Compound; Symmetry; Case; Theory; Remark; Result
alpha-quartz SiO₂; -; complex of N on the O site and the H interstitial, M_tot = 1 μ_B at q = +1, M_tot = 0 μ_B at q = 0; HSE06; such energies were too low in their lab check; "classical (Franck-Condon) emission energy for radiative electron capture at charge +1 5.20 eV; vertical photoionization energy for hole emission from charge state +1 2.62 eV"
an extra Cl atom in amorphous Ta4N5; -; mean over cells, most stable site half filled in equilibrium with ideal Cl2 gas; r2SCAN; "not checked against measurements; a most stable site has a host atom moved to another place, and a lower one may have been missed; a cell of the glass isn't fully settled; a learned potential made the glass"; "log₁₀[p_gas(25 °C)/bar] -28.9; log₁₀[p_gas(100 °C)/bar] -21.3; log₁₀[p_gas(400 °C)/bar] -7.8"
a shorted capacitor of tetragonal (P42/nmc) ZrO2 (100) between Ir(110) electrodes; -; 8 cation planes thick, clamped to the polar phase's lattice, pseudocubic indices, fourfold axis in the plane along the polar phase's long axis, fcc Ir strained to fit the film, abrupt single-domain model; PBEsol on r2SCAN+rVV10 geometries; not checked against measurements; "ΔE vs. the same capacitor with a polar film 36 meV per formula unit; areal interface-plus-field energy relative to the polar capacitor 0.00 J/m²"
Ge(100)-(2×1):Cl (one Cl per dimer atom) with 18.8 O per nm² adsorbed; -; 1.28 nm² supercell; HSE06//r2SCAN+rVV10; "a rebuilt layer, which a real surface needn't reach; r2SCAN+rVV10 missed its lab check on level shifts"; vacuum potential energy step change from the unmodified surface, relative to the deep-slab potential -0.21 eV
amorphous In-Ga-Zn oxide (In:Ga:Zn = 1:2:1); -; "Ga atom (bonded to 5 O and 1 H; to 5 O without the defect; 2.11 Å from the defect) at an O vacancy with one H 3.9 Å away (charge -1; as H on metal; the missing O was bonded to 1 In and 2 Ga; the metals nearest to the vacant site are In at 1.4 Å, Ga at 1.7 Å, Zn at 2.2 Å, Ga at 2.8 Å and Zn at 3.6 Å)"; LAK on r2SCAN geometries; "such values missed their lab check; a learned potential made the glass; metals trap two of the electrons, and in HSE06 such forms are almost never as stable as charge +1"; ⁷¹Ga QCC (C_Q) 20.5 MHz
one selenium atom on suspended defect-free monolayer 1H-WS₂; -; saddle-point configuration for penetration; r2SCAN+rVV10; "bonds of the sheet break open; new bonds form within the sheet"; "guest harmonic frequency ω (highest mode, sheet held rigid) 323 cm-1; guest harmonic frequency ω (mode 2 in descending order, sheet held rigid) 227 cm-1; 3rd highest harmonic normal-mode frequency of the guest with all host atoms frozen 142 cm-1"
β-Si3N4(0001) with 6.0 NH2 and 6.0 NH per nm²; -; "O atom (in a molecule with no bond to the surface; bonded to H and C; accepting an H bond from N, donating an H bond to N) of intact adsorbed tBuCOOH, coverage 0.67 per nm²"; r2SCAN+rVV10; -; "d_O-H 1.05 Å; d_O-C 1.32 Å; H···A hydrogen-bond length (accepted from N) 2.29 Å; H-bond distance between its own H and the accepting N atom 1.58 Å; vertical distance above the highest heavy atom of the adsorbate-free surface 1.9 Å"
diamond cubic Si; Fd3̄m; complex of a substitutional Ga dopant and the Mn interstitial, charge 0, spin 2, about Cs symmetry, nucleus: Mn with 9 Si at 2.45 to 2.80 Å and 1 Ga at 2.49 Å, part of the defect and with the most spin; HSE06; "transition-metal guests' couplings missed their lab check; the orbital term is left out, and may be large"; "smallest-magnitude principal value of the ⁵⁵Mn hyperfine tensor -93.4 MHz; manganese-55 hyperfine tensor eigenvalue with the second-largest absolute value -106 MHz; ⁵⁵Mn hyperfine matrix eigenvalue with the largest absolute value -130 MHz; core-polarization contribution to the ⁵⁵Mn isotropic hyperfine constant -237 MHz"
Ni(NO)* → Ni* + NO* on the Al-terminated (100) surface of NiAl; -; -; rev-vdW-DF2; -; "d(Ni–N) at the transition state for the bond being cleaved 2.36 Å; TS imaginary mode frequency with a frozen slab (absolute value) 127 cm-1; total net Bader charge of the adsorbed species in the TS geometry -2.54 e; ΔZPE‡ (forward) -0.06 eV"
Si₃N₄ on polar-face Al₀.₂₅Ga₀.₇₅N; -; "N vacancy (charge +3; 5.3 Å into the amorphous Si3N4 from the interface at the N face (000-1) of Al0.25Ga0.75N; nearest its centre are N at 2.2 Å, Si at 2.4 Å and Si at 2.6 Å) in a stack"; PBEsol on HSE06 geometries; "atoms' shifts narrowly missed their lab check; one small model of the interface; includes a wider rearrangement of the stack; atoms move off their sites"; "defect-induced N 1s core-level binding-energy shift without final-state effects, for an individual atom 3.2 Å from the defect centre -0.05 eV; defect-induced N 1s core-level binding-energy shift without final-state effects, for an individual atom 3.3 Å from the defect centre 1.07 eV; initial-state Si 2p core-electron binding energy shift (ΔCEBE) induced by the defect on one atom lying 3.3 Å from its centre, the lower in value of 2 classes at that radius 0.33 eV; initial-state Si 2p BE shift due to the defect for the atom with the higher of 2 distinct values 3.3 Å from its center 0.50 eV"
the reaction CCCCC* → CCC* + C2* on Al/Cu-terminated θ-CuAl2(101); -; -; harmonic transition-state theory on optB88-vdW//rev-vdW-DF2; "the same calculation in rev-vdW-DF2 missed its lab check on barriers; the surface itself rearranges"; "log10(kf/s⁻¹) at 200 °C -3.3; log10(kf/s⁻¹) at 300 °C -0.4; log10(kf/s⁻¹) at 400 °C 1.6; log10 of the backward rate constant in site⁻¹ s⁻¹ at 300 °C and unit coverages 1.1"
interfacial diffusion of La at the Rh(111)/α-Al₂O₃(0001) coincidence interface with Al termination; -; 3:1 coincidence cell, rotation angle 30°, Al₂O₃ strained by -2.2% and -2.2%; r2SCAN; "this method missed its lab check; an idealized interface; the cell's two interfaces act on each other across the thin layer"; "activation energy for diffusion along [1̄01] (including any defect formation energy) 2.59 eV; activation energy for diffusion along [12̄1] (including any defect formation energy) 2.59 eV; change in diffusion activation energy from bulk to boundary (direction of lowest activation energy) -0.11 eV; Qgb,min − Q_bulk + E_seg -3.37 eV"
elementary step CH₃OH* → CH₃O* + H* on O-covered Mo(110) with 8.0 preadsorbed O atoms per nm²; -; supercell area of 1.12 nm²; optB88-vdW//rev-vdW-DF2; not checked against measurements; reaction energy for separately adsorbed reactants and products -1.21 eV
lanthanum in place of an titanium atom in amorphous TiB₂; -; mean value over the sites sampled; r2SCAN; a learned potential made the glass; "net Bader charge of La 1.19 e; Bader volume of La 18.0 Å3; La magmom 0 Bohr magnetons; distance between La and the closest atom 2.54 Å"
N(CH3)2 adsorbed on Al-terminated Ni2Al3(10-11); -; -; rev-vdW-DF2; -; "nearest-neighbour N_ads–Al_surf distance 2.06 Å; C–H bond length in the adsorbate 1.10 Å; C–N bond length in the adsorbate 1.48 Å"
wurtzite GaN; -; Mn on the Ga site, charge state +2, 2 unpaired electrons, free-carrier scattering neglected, directionally averaged; r2SCAN + T-matrix and Boltzmann transport; "this method missed its lab check on dopants that give free carriers; the defect's scattering is probably a little low; leaves out scattering by the defect's spin or reorientation; the change in the bonds probably reaches beyond the atoms calculated"; "defect concentration giving ΔκL/κL,0 = −10% at 300 K 1.3e+19 cm^-3; defect concentration giving ΔκL/κL,0 = −50% at 300 K 2.9e+20 cm^-3"
single Pd adatom on the bare wurtzite ZnO(101̄0) surface; -; -; PBEsol; the same calculation in r2SCAN+rVV10 missed its lab check on metal adatoms; E_ads (vs. isolated atom, negative = bound) -2.066 eV
gaseous TiCl2(NEtMe); -; name: dichloro(ethylmethylamido)titanium; G0W0@ωB97X-D3(BJ)//ωB97X-D3(BJ); not checked against measurements; "binding energy of occupied level 7, counted from the highest, with levels of like energy grouped 12.9 eV; binding energy of occupied level 8, counted from the highest, with levels of like energy grouped 12.9 eV; binding energy of occupied level 9, counted from the highest, with levels of like energy grouped 13.1 eV; binding energy of occupied level 10, counted from the highest, with levels of like energy grouped 13.6 eV; binding energy of occupied level 11, counted from the highest, with levels of like energy grouped 14.4 eV; binding energy of occupied level 12, counted from the highest, with levels of like energy grouped 14.6 eV"
bilayer of GaSe-type Ga2SSe (S-Ga-Ga-Se from the bottom) on GaS sliding from AbbA BccB to AbbA CaaC stacking; -; registry given bottom first, anions in caps, strained to a shared lattice constant a; optB86b-vdW; "not checked against measurements; sensitive to the choice of valence shells"; "interlayer binding energy (in AbbA BccB stacking) 19.01 meV/Å²; sliding barrier (out of AbbA BccB stacking) 14.72 meV per unit cell; sliding barrier per area (out of AbbA BccB stacking) 1.285 meV/Å²; sliding barrier (out of AbbA CaaC stacking) 14.48 meV per unit cell; peak interlayer shear stress (out of AbbA BccB stacking) 307 MPa"
free-standing (100) slab of tetragonal (P42/nmc) ZrO₂ with 8 cation layers; -; planes indexed using lattice constants 3.6, 3.6, 5.2 Å, after adsorption of 1 NH₃ on each face of the 37 Å² cell; r2SCAN+rVV10; "not checked against measurements; it may have no barrier to the lower form; only metastable"; "percent change in the distance between cation planes 1 and 2 with respect to the bulk (counting inward from each surface and averaging the two) -20.4 %; percent change in the distance between cation planes 2 and 3 with respect to the bulk (counting inward from each surface and averaging the two) 15.7 %; percent change in the distance between cation planes 3 and 4 with respect to the bulk (counting inward from each surface and averaging the two) -9.7 %; percent change in the distance between cation planes 4 and 5 with respect to the bulk (counting inward from each surface and averaging the two) 9.5 %"
the reaction SiIOC(CH3)(CHC(CH3)(O))* → acac* + SiI* on Co/Si-terminated CoSi2(110); -; acac: acetylacetonate; RPBE//rev-vdW-DF2; "the saddle has no imaginary mode on a rigid slab; the surface itself rearranges; the barrier may be too low, as DFT didn't follow the whole path"; activation energy (Ea) relative to the adsorbed reactant state 0.32 eV
clean β-Ga₂O₃(010); -; ordered monolayer of the thiol C10H5F17S (R-SH → RS* + H*, R = 1H,1H,2H,2H-perfluorodecyl, H* on a surface anion), 1.46 molecules/nm², 1 per cell; BEEF-vdW on rev-vdW-DF2 geometries; "not checked against measurements; the uncoated surface has a lower, rebuilt form"; monolayer formation energy per molecule from the uncoated substrate and the vapor (negative values favorable) -3.18 eV
4H-SiC; P6₃mc; Pd on the Si site, 4H polytype, charge -2, spin 1, on the hexagonal site of Si, about C3v symmetry, nucleus: Si with 4 C at 1.81 to 1.91 Å, 3.1 Å from the atom with the most spin, mean of 3 alike; HSE06; "the ground state is unsure; the isotropic part lacks core polarization"; "smallest-magnitude principal value of the ²⁹Si hyperfine tensor 5.34 MHz; ²⁹Si hyperfine parameter A2 (principal values ordered by magnitude) 6.27 MHz; largest-magnitude principal value of the ²⁹Si hyperfine tensor 6.85 MHz"
adsorbed Cl atom on the Si-terminated TaSi₂(101̄2) surface precovered with 7.9 CH₃O/nm²; -; supercell area of 1.53 nm²; rev-vdW-DF2; "the surface itself rearranges; the layer rearranges into a lower form than its reference; an adsorbed state may be short-lived; the layer has a lower arrangement that the search missed; the search may have missed a lower arrangement of the layer; may include a further rebuilding of the surface"; "net Bader charge of the adsorbate -0.75 e; ΔΦ_ads 0.21 eV; maximum harmonic vibrational wavenumber of the adsorbate 275 cm-1"
cubic BN; -; complex of C on the B site and O on the N site, charge -1, spin 1/2, about Cs symmetry, nucleus: N with 4 B at 1.54 to 1.59 Å, 2.42 Å from the atom with the most spin; DD-PBE0 on HSE06 geometries; -; "¹⁴N Fermi contact hyperfine constant 5.84 MHz; ¹⁴N anisotropic hyperfine constant b (A∥ = a + 2b) 0.86 MHz; ¹⁴N nuclear quadrupole coupling constant -0.55 MHz; integrated spin magnetization in the atom's Voronoi volume 0.016 electrons"
Nb-doped rutile GeO₂ (P42/mnm) with 4.17% of the Ge sites substituted (1.5×10²¹ cm⁻³); -; periodically repeated neutral dopants, lattice constants fixed at the undoped r2SCAN values, no SOC; HSE06 on r2SCAN geometries; not checked against measurements; "calculated VBM-referenced mean energy of the in-gap impurity band (IB) for majority spin 2.53 eV; calculated offset from the valence band maximum to the bottom of the majority-spin in-gap dopant band 2.52 eV; calculated top of the majority-spin in-gap impurity band relative to the VBM 2.54 eV; occupancy of the majority-spin in-gap impurity band 100 %; Nb-projected weight of the in-gap impurity band (majority spin) 80 %; weight on the first coordination shell of Nb of the majority-spin impurity band (IB) within the bandgap 5 %"
non-crystalline In-Ga oxide of metal composition In:Ga = 1:2; -; "O atom (of a hydroxyl; neighbours Ga at 1.94 Å (which has 4 O), In at 2.13 Å (6 O); H at 0.984 Å; 0.98 Å from the defect) at interstitial H (charge -1; as a hydroxyl; nearest metals Ga at 2.5 Å, In at 2.6 Å, Ga at 2.8 Å, In at 2.9 Å and Ga at 2.9 Å)"; r2SCAN; "not checked against measurements; a learned potential made the glass; metals trap two of the electrons, and in HSE06 such forms are almost never as stable as charge +1; includes a lasting rearrangement of the glass; without the cell's charged background, about 0.2 eV higher per unit of positive charge; with the core hole its sign may differ"; "initial-state O 1s core-level shift (CLS) from the mean O binding energy in the defect-free film 0.30 eV; initial-state O 1s core-level binding energy shift relative to the same atom in the defect-free structure -0.26 eV"
extra H atom at an interstitial site near the amorphous Al₂O₃/amorphous Si₃N₄ interface; -; 1.1 Å from interface 2 in a-Si₃N₄, bonded to 1 O for q = +1 and to 1 Al + 1 Si for q = -1; HISS; "one site in one model; a metastable level in HSE06; its depth differs with its charge; the same calculation in HSE06 missed its lab check"; (+1/0) charge transition level above the VBM of amorphous Si₃N₄ 3.09 eV
the reaction cyclo[C(CH3)(NCH3)N(CH3)SiH]* → cyclo[C(CH3)(NCH3)N(CH3)Si]* + H* on Ni(111); -; -; harmonic transition-state theory on r2SCAN+rVV10//rev-vdW-DF2; "the same calculation in rev-vdW-DF2 missed its lab check on barriers; no saddle was found on the path"; "log10(kf/s⁻¹) at 200 °C 13.0; log10(kf/s⁻¹) at 300 °C 13.1; log10(kf/s⁻¹) at 400 °C 13.1"
extra H atom at an interstitial site near the amorphous ZrO₂/amorphous Al₂O₃ interface; -; within amorphous ZrO₂, 5.8 Å off interface 2, attached to 1 O in charge state q = +1, to 2 Zr in charge state q = -1, electron chemical potential at the VBM of a-ZrO₂, H₂ molecules as reference; HISS; "one site in one model; its depth differs with its charge; not checked against measurements"; E_form(q = +1) -4.31 eV
AlH(CH₃)₂F/RuAl(110) with mixed Al/Ru termination; -; -; r2SCAN+rVV10//rev-vdW-DF2; "the same calculation in rev-vdW-DF2 missed its lab check; the slab's lower magnetic state isn't used"; ΔE_form (ref. Al(s), CH₄(g), HF(g), H₂(g)) -2.20 eV
SiF₃-NHBH₂ cluster model of SiBN at the second transition state of Si–N cleavage by F⁻(aq); -; "3 further explicit waters, etchant at 1 mol/L, associative path; at this point: Si-O forms"; ωB97M-V/SMD//B3LYP-D4; -; "bond order (Wiberg) of the Si–N linkage to the departing fragment 0.65; central Si atomic charge (IAO) 2.00 e; IAO atomic charge on the departing N atom -0.96 e; Si-O Wiberg bond order (forming bond) 0.08"